Simulation summary

## gaseous TaF2(OH)⁻, doublet, anion of: difluoro(hydroxo)tantalum
ωB97X-D3(BJ) results
Ta-F distance (center to ligand): 1.916 Å
Ta-O distance: 1.963 Å
F-Ta-F angle: 147 degrees
smallest F-Ta-O angle: 106 degrees
largest F-Ta-O angle: 107 degrees

## gas-phase insertion reaction of SiH2 with TaF5 giving Ta(SiH2F)F4
ωB97X-D3(BJ) results
Ta-F distance (broken bond, in the product): 3.57 Å
Ta-F Mayer bond order (broken bond, in the product): 0.02
Ta-Si distance (new bond in the product): 2.62 Å
Ta-Si Mayer bond order (new bond in the product): 0.97
Si-F distance (new bond in the product): 1.61 Å
Si-F Mayer bond order (new bond in the product): 1.08